DFT (r2SCAN) predicts that CoHfP (space group Pnma, orthorhombic) has a density of 11.10 g/cm³, an energy above competing phases of -91 meV/atom, a cohesive energy of 5.92 eV/atom and a states at Fermi level of 0.10 per eV per atom.